First-principles data

With harmonic transition-state theory on rev-vdW-DF2, we obtain for the reaction Mo(CH3C(O)CC(CH3)O)(acac)2* → Mo(acac)2* + CH3C(O)CC(CH3)O* on Mo(110) (acac: acetylacetonate) (remark: this method missed its lab check on barriers) a log₁₀ of the forward rate constant kf (s⁻¹) at 200 °C of 6.5, a log₁₀ of the forward rate constant kf (s⁻¹) at 300 °C of 7.7, a log₁₀ of the forward rate constant kf (s⁻¹) at 400 °C of 8.6 and a log10 of the site-normalized backward rate constant in s⁻¹ at unit coverages, 300 °C of -4.7. Calculations on the elementary step *Ru(tmm)(CO) → *Ru(CO) + *tmm over Ru(10-15) (tmm: trimethylenemethane) with harmonic transition-state theory on RPBE//rev-vdW-DF2 yield a log₁₀ of the forward rate constant kf (s⁻¹) at 200 °C of 6.4, a log₁₀ of the forward rate constant kf (s⁻¹) at 300 °C of 7.7, a log₁₀ of the forward rate constant kf (s⁻¹) at 400 °C of 8.6 and a log10 of the site-normalized backward rate constant in s⁻¹ at unit coverages, 300 °C of 7.4. With harmonic transition-state theory on rev-vdW-DF2, we obtain for RhCl(PF3)2* → Rh(PF3)2* + Cl* on Rh(111) with 6.4 × 10¹⁴ Cl atoms/cm² present beforehand (periodic surface cell of 1.57 square nanometres) (remark: this method missed its lab check on clean surfaces' barriers; may be too fast, as any rise to the separated fragments isn't counted) a log₁₀ of the forward rate constant kf (s⁻¹) at 200 °C of 8.3, a log₁₀ of the forward rate constant kf (s⁻¹) at 300 °C of 9.1 and a log₁₀ of the forward rate constant kf (s⁻¹) at 400 °C of 9.7.